| crystal | symmetry | system | theory | remark | static relative permittivity |
|---|---|---|---|---|---|
| MgSnBr6 | R-3, no. 148 | biaxially strained by +1.5% in the (0001) plane | r2SCAN+D3(BJ) | - | 11.0 |
| CsYW2O8 | P-3m1, no. 164 | - | r2SCAN | - | 6.1 |
| Mg2ZrS2O2 | Cm, no. 8 | - | PBEsol | - | 13.4 |
| ordered Sn0.75Ge0.25O2 | P-4m2, no. 115 | (110) biaxial strain, ε∥ = +2%, ε⊥ = 0 | PBEsol | doubtful | 31.5 |